Compound, Symmetry, System, Functional, Calculated band gap [eV]
Al₄Se₃S, "P3m1, trigonal", (0001) plane strained biaxially by -1.5%, PBEsol+D3, 1.22